Calculated properties

Calculations on Pd<sub>6</sub>In<sub>2</sub>B (111) (#225) (sites: 1) with RPA, on RPBE's structures yield a C adsorption energy (RPA) of 3.77 eV, an adsorption energy of CH<sub>3</sub> in the random phase approximation of 0.48 eV and an E<sub>ads</sub>(C) − E<sub>ads</sub>(CH<sub>3</sub>) (RPA) of 3.29 eV.
With RPA, on RPBE's structures, we obtain for Ni<sub>5</sub>AlP (112) (#123) (sites: 1) a C adsorption energy (RPA) of 1.73 eV, an O adsorption energy (RPA) of -0.50 eV and a ΔΔE_ads(C − O) at the RPA level of 2.23 eV.
With RPA, on RPBE's structures, we obtain for FeB-type HfSi (210) (sites: 1) a C adsorption energy (RPA) of 2.21 eV.